DFT results

Q: What does rev-vdW-DF2 give for the band of the rock of CH3 bonded to Al (mixed with the Al-C stretch of CH3 bonded to Al; the higher in wavenumber of 2 such; one mode per cell) at the reacting site after the step AlMe3 → AlMe2* + Me* on clean Ru(0001) (1.0 nm² cell) (remark: such values missed their lab check in r2SCAN+rVV10; the product may have lower forms)?
A: The harmonic vibrational frequency is 665 cm-1.